Calculated properties

formula; space group; system; method; remark; result
Sr₂AgBi; No. 225; (1 1 0) surface, 5.6-Å-thick slab; r2SCAN+D4; -; electron affinity 2.8 eV
Mg₄Sn₃; No. 71; (1 0 0) surface, 4.9-Å-thick slab; r2SCAN; -; electronic DOS in a window of about ±0.2 eV centered on the Fermi energy 0.459 states/eV per atom
gallium tantalate (GaTaO₄); No. 12; (1 1 0) surface, 7.2-Å-thick slab; CHGNet 0.3.0 (machine-learned potential); -; surface energy per unit area 0.5 J m-2
double perovskite Sr₂CeIrO₆; -; -; r2SCAN; -; "electronic DOS in a window of about ±0.4 eV centered on the Fermi energy 0.370 states/eV per atom; spin polarisation in the vicinity of the Fermi level -65.25 %; highest spin magnetic moment among all atomic sites 0.662 μ_B"
iron (Fe); -; (0001) thin film, thickness of about 8 Å, with substitution of the outermost Fe by Ag; HSE06; doubtful; workfunction 4.6 eV
Ba₂LaRuO₆; No. 148; Y(Ba) defect, substitution level 1/6; WC; "not the ground state; doubtful: it includes the strain energy of another functional's geometry"; substitutional energy -1.1 eV
ordered Sc₀.₅Al₀.₅N; No. 129; (1 0 1) surface, 11.5-Å-thick slab; r2SCAN; -; surface energy per unit area 2.9 J m-2
Sc₂SbTe; No. 160; -; PBEsol; -; formation energy per atom -1.1 eV/atom
Mg₂Sc₂Au₃Zn; No. 115; neutral Va(Au) defect (site 3 of 3), 32-atom simulation cell; r2SCAN; -; "mean radial displacement of the defect's first coordination shell (positive outward) -0.024 Å; maximum host-atom displacement 0.035 Å"
strontium tungstate (SrWO₄); No. 15; Ga(W) defect, substitution level 1/4; AM05; doubtful: it includes the strain energy of another functional's geometry; substitutional energy 9.2 eV
ZrIn₃; No. 139; (1 0 0) surface, 10.6-Å-thick slab; MS-B86bl; doubtful: it includes the strain energy of another functional's geometry; surface energy per unit area 1.2 J m-2
ordered Sn₀.₅Ge₀.₅; No. 2; Al(Sn) defect (site 2 of 3), substitution level 1/12; PET-MAD-S 1.6 (machine-learned potential); -; substitutional energy 0.0 eV